Computed values

Q: What does rev-vdW-DF2 give for the band of the O-H stretch of weakly hydrogen-bonded OH bonded to Si (the higher in wavenumber of 2 such; 2 modes per cell) at the reacting site before the step O-H* + HfCp2Me2 → O-Hf(C5H5)2Me* + CH4 on Q³ α-cristobalite SiO$_2$(101) surface (4.9 SiOH nm⁻²) (A$_{cell}$ = 1.6 nm²) (remark: such values missed their lab check in r2SCAN+rVV10)?
A: The harmonic vibrational frequency (intensity-weighted average) is 3621 1/cm.